Simulation summary

Within DFT-r2SCAN, Rh3Co4Ni (No. 25) is found to have an a of 2.614 Å, a cell parameter along the b axis of 4.165 Å, a lattice parameter c of 8.923 Å, a volumetric mass density of 10.31 g/cc and an average distance from each atom to its closest neighbor of 2.523 Å.

Within DFT-r2SCAN, BaZnCd6 (No. 123) (+1% (110) biaxial strain) is found to have an a of 4.695 Å, a lattice parameter c of 9.374 Å, a volumetric mass density of 7.050 g/cc, an average distance from each atom to its closest neighbor of 2.914 Å, a shortest bond length from Zn to its first coordination sphere of 2.791 Å and a maximum first-shell bond length around zinc of 2.791 Å.

Within DFT-r2SCAN, Cs2RbKCd4P4 (C2/m) (-2% biaxial strain in the (010) plane) is found to have an a of 22.72 Å, a cell parameter along the b axis of 4.466 Å, a lattice parameter c of 7.506 Å, a volumetric mass density of 4.450 g/cc, an average distance from each atom to its closest neighbor of 2.898 Å and a shortest bond length from Cd to its first coordination sphere of 2.517 Å.

Sr2LuInTe4 (No. 10) (under 2 GPa pressure) was studied in DFT-r2SCAN, where its a equals 7.678 Å, its cell parameter along the b axis equals 4.524 Å, its lattice parameter c equals 8.087 Å, its volumetric mass density equals 6.087 g/cc, its average distance from each atom to its closest neighbor equals 3.129 Å and its shortest bond length from In to its first coordination sphere equals 3.201 Å.